DFT results

Calculations on the cleavage of the Si–N bond of SiF2-NH in cyclic SiF2NH(SiH2NH), a cluster model for silicon nitride, by aqueous HF2⁻ (extra explicit waters: 3, etchant: 1 M, mechanism: associative, path: alternative to the lowest found) with PBE0-D3(BJ)/SMD//B3LYP-D4 (remark: this method missed its lab check; ωB97M-V's Si-N barriers are far below those from measured etch rates) yield an overall free-energy barrier ΔG‡ (25 °C, largest climb from the reactants or any earlier minimum) of 31.6 kJ mol⁻¹.
With ωB97M-V/SMD//B3LYP-D4, we obtain for Si–Ge bond cleavage in SiH2(GeH3)-GeH3 (a cluster model of SiGe) by aqueous F⁻ in the presence of NH4⁺ (3 additional explicit water molecules, 1 M preassociated etchant, alternative associative pathway, not the lowest path found) (remark: this method missed its lab check; rough, as a constrained structure stands in for a saddle; ωB97M-V's barriers for Ge and SiGe are far above those from measured etch rates) an overall free-energy barrier ΔG‡ (25 °C, largest climb from the reactants or any earlier minimum) of 98.8 kJ mol⁻¹.
Calculations on the aqueous cleavage of the Si-N bond of SiF3-N(SiH3)2 (a cluster model of silicon nitride) by water (helped by F⁻) (3 further explicit waters, etchant at 1 mol/L, associative path) with ωB97M-V/C-PCM//B3LYP-D4 (remark: this method missed its lab check; another of the molecules may react from a side branch more easily; ωB97M-V's Si-N barriers are far below those from measured etch rates) yield an overall free-energy barrier ΔG‡ (25 °C, largest climb from the reactants or any earlier minimum) of 62.5 kJ mol⁻¹.
With ωB97M-V/C-PCM//B3LYP-D4, we obtain for Si-N bond breaking by H2O (aqueous, Si3N4 cluster model SiF3-N(SiH3)2) (associative pathway in pure water, 2 extra explicit H2O) (remark: this method missed its lab check; ωB97M-V's Si-N barriers are far below those from measured etch rates) an overall free-energy barrier ΔG‡ (25 °C, largest climb from the reactants or any earlier minimum) of 46.0 kJ mol⁻¹ and a log10 of the reaction rate per bond in 1/s from the Eyring equation for pure water at 25 °C of 4.7.